First-principles data

Calculations on Sr2NiCuSb2 in P-6m2 (+2.4% biaxial strain in the (0001) plane) with MACE-MPA-0 (machine-learned potential) yield a strain energy of 11.11 meV/atom and an avg. in-plane stress (+ = tension) of 2.772 GPa.
With PET-MAD-S 1.6 (machine-learned potential), we obtain for WAl5 in R32 (+1.2% uniaxial strain along [1-100]) a lowest optical phonon frequency at Γ (imaginary shown as negative) of 150.3 cm^-1.
With B3PW91, we obtain for CaMg2P2 in P-3m1 an average volume per atom of 21.6 Å3/atom.
With r²SCAN, we obtain for Ba2HfS4 in I4/mmm a computed min. direct gap of 1.040 eV.
With SevenNet-l3i5+D3(BJ) (machine-learned potential), we obtain for Sr2OsO6 in P-3 a lowest optical phonon frequency at Γ (imaginary shown as negative) of 94.71 cm^-1.
With r²SCAN, we obtain for AlPO2S2 in P1 an average electron effective mass of 0.86 mₑ.
With LDA, we obtain for CaTiPt2Sn in I-4m2 (on the lattice of CaTiPt2Al) a mean density of states in a window of roughly ±0.2 eV centred on E_F of 0.654 states/eV per atom.
Calculations on FrCs3CuBr3 in Amm2 with PBEsol yield a direction-averaged hole mass m_h (harmonic mean) of 1.732 mₑ, a Hill shear modulus of 5.06 GPa, an isotropic Young's modulus in the Voigt–Reuss–Hill (VRH) scheme of 13.11 GPa, a highest zone-center phonon frequency of the computed cell of 79.86 cm^-1, a formation energy referenced to the Cmmm phases of Fr4CuBr3 and Cs4CuBr3 of -0.558 meV/atom and a Poisson's ratio (Voigt–Reuss–Hill average) of 0.297.
With optB88-vdW, we obtain for NaGeP in R3m an average volume per atom of 22.0 Å3/atom.
Calculations on Sn2ZrSe6 in R-3 (-3.6% biaxial strain in the (0001) plane) with rVV10 yield a lowest optical phonon frequency at Γ (imaginary shown as negative) of -44.47 cm^-1.
With PBEsol, we obtain for SrPt3Cu2 in P6/mmm an intrinsic resistivity at 300 K of 22.6 micro-ohm cm.
With PBEsol+SOC, we obtain for Mn2FeSi in P4/mmm (on the lattice of Mn2FeZn) a mean density of states in a window of roughly ±0.2 eV centred on E_F of 1.051 states/eV per atom, a maximum local spin moment of 2.081 Bohr magnetons and a maximum absolute site-resolved orbital moment m_orb of 0.043 Bohr magnetons.
Calculations on Be3MgSeTe3 in R3m (-2.4% uniaxial strain along [0001]) with PET-OMat-S (machine-learned potential) (remark: without LO-TO splitting) yield a highest Γ-point phonon frequency of 544 cm^-1.
With PBEsol, we obtain for In2SnS in I-42d an E_form of -0.19 eV per atom.
With r²SCAN, we obtain for InFeB2O6 in R-3 (-2% uniaxial strain along [11-20]) (remark: not the ground state) a magnetic moment per atom of 0.50 Bohr magnetons per atom.
Calculations on Rh3NiAl4 in P4/mmm with BEEF-vdW yield an average volume per atom of 13.3 Å3/atom.